Simulation summary

At the PBEsol level, Sb replacing Ti in dolomite-type BaB2TiO6 (R-3, #148) (1 in 4) shows a net magnetic moment of the simulation cell (spin only) of 0.940 μ_B and a maximum spin magnetic moment on a single atom of 0.255 μ_B.

At the r2SCAN+rVV10 level, Cu replacing Pd in PdNiAuAg (Cm, #8) (25% Cu) shows a net magnetic moment of the simulation cell (spin only) of 3.292 μ_B and a maximum spin magnetic moment on a single atom of 0.871 μ_B.